Crystal  Symmetry  Case  Functional  Result
BaPd2Ge  R-3m  -  optB88-vdW  density of states within about 0.2 eV of the Fermi level 0.616 states/eV per atom
BiSeO  I4/mmm  uniaxial strain ε = +1% along [001]  r²SCAN  volume 21 Å³ per atom
TiCuAl5  P4/mmm  -  PET-OMat-S (machine-learned potential)  bulk modulus 94 GPa
CsTlO2  R-3m  -0.75% biaxial strain parallel to (0001)  DFT-LDA  energy relative to the unstrained cell 1.175 meV/atom; mean in-plane stress, positive in tension -1.470 GPa
AgCNS  Cm  -  HSE03  highest zone-centre vibration of the computed cell 2258 cm⁻¹
Ru2NiAl2  I4mm  -  GGA-PBEsol  volume 13 Å³ per atom
PbSc2RuO6  R3  +2% biaxial strain parallel to (0001)  DFT-LDA  density of states within about 0.2 eV of the Fermi level 0.493 states/eV per atom; spin polarisation near the Fermi level -91.99 %; largest spin moment on one atom 1.373 μB
ordered Cs0.5Rb0.5NaTiO3  Amm2  -  r²SCAN  energy of formation -2.7 eV per atom